DFT results

amorphous Si₃N₄ film surface with NH₂ and NH site densities of 4.3 and 4.3 nm⁻², respectively, BCl3 adsorbed, surface cell area 1.16 nm²
functional: r²SCAN+rVV10
remark: includes a surface proton's move; one patch of a glass that a learned potential made; the slab has a lower form
minimum interatomic distance between B of the adsorbed molecule and N of the substrate surface: 1.46 Å
minimum interatomic distance between Cl of the adsorbed molecule and H of the substrate surface: 2.21 Å
adsorption-induced elongation of the molecule's longest-stretched B-Cl bond: 12 %
Q_Bader(adsorbate): -0.08 e